Calculated properties

diamond cubic silicon, complex of the fluorine interstitial and substitutional germanium, net magnetization 1 μB (q = 0), 0 μB (q = -1), metastable geometry for q = -1 / DFT-r2SCAN (remark: one charge is never the lowest (negative U); it has rearranged away from the named sites; the pair isn't bound at some charges; one charge would lose its carrier to a band; from an extrapolated curve; such barriers missed their lab check, and real ones can be far lower) / Marcus barrier for electron capture in charge state 0 0.13 eV / non-radiative hole-capture barrier by Marcus theory, starting from charge state -1 1.68 eV
monoclinic hafnia, complex of a substitutional indium impurity at the hafnium site and a substitutional fluorine impurity at the oxygen site, 3-coordinate O site, mean O–Hf bond length 2.08 Å, spin-only moments 1 μB (charge -1) and 0 μB (charge -2) / DFT-HSE06 (remark: one charge is never the lowest (negative U); it has rearranged away from the named sites; one vibration describes it poorly; the host also self-traps holes; from an extrapolated curve; such barriers missed their lab check, and real ones can be far lower) / non-radiative hole-capture barrier by Marcus theory, starting from charge state -2 0.87 eV
monoclinic gallium(III) oxide, complex of an oxygen-site vacancy and a substitutional carbon impurity at the oxygen site, O sites: CN = 3 to Ga, d_avg = 1.91 Å, and CN = 4 to Ga, d_avg = 2.01 Å, M = 1 μB (q = -1), 0 μB (q = -2), metastable at q = -2 / DFT-HSE06 (remark: one charge is never the lowest (negative U); the host also self-traps holes; such barriers missed their lab check, and real ones can be far lower) / non-radiative hole-capture barrier by Marcus theory, starting from charge state -2 1.93 eV
3C-SiC [F-43m], Co on Si's site, net spin 1 μB at charge 0 and 2 μB at charge -1, in a metastable form at charge -1 / DFT-HSE06 (remark: such barriers missed their lab check, and real ones can be far lower) / Marcus barrier for electron capture in charge state 0 0.20 eV / non-radiative hole-capture barrier by Marcus theory, starting from charge state -1 0.81 eV
α-quartz silicon dioxide [P3221, trigonal], substitutional silver impurity at the silicon site, overall spin moment 1 μB when the defect charge is 0, 0 μB when it is -1 / DD-r2SCAN (remark: a lower electronic state was found; one vibration describes it poorly; such barriers missed their lab check, and real ones can be far lower) / non-radiative hole-capture barrier by Marcus theory, starting from charge state -1 0.51 eV
wurtzite gallium(III) nitride, complex of the hydrogen interstitial and the fluorine interstitial, net magnetization 1 μB (q = +1), 0 μB (q = 0), metastable geometry for q = 0 / DFT-HSE06 (remark: the same atoms are lower as another defect; from an extrapolated curve; such barriers missed their lab check, and real ones can be far lower) / Marcus barrier for electron capture in charge state +1 0.17 eV / classical h⁺ capture barrier (CCD curve crossing, q_initial = 0) 0.51 eV / non-radiative hole-capture barrier by Marcus theory, starting from charge state 0 0.31 eV
bixbyite In2O3 [Ia-3], C on O's site, net spin 0 μB at charge +6 and 1 μB at charge +5 / DD-r2SCAN (remark: it has rearranged away from the named sites; one charge is never the lowest (negative U); an unsure charge correction; from an extrapolated curve; such barriers missed their lab check, and real ones can be far lower) / Marcus barrier for electron capture in charge state +6 0.26 eV